DFT results

compound, space group, theory, remark, result
Ti2PtRhCu2Al2, P-4m2, SevenNet-0 (machine-learned potential), doubtful: it relaxed to a cell whose proportions differ from the given one's by over 8%; without LO-TO splitting, highest-frequency Γ mode without LO–TO splitting 262 cm^-1
ordered Cd0.5Hg0.25Mg0.25S0.25Se0.75, "Pm, monoclinic", DFT-PBEsol, -, bulk modulus B 52 GPa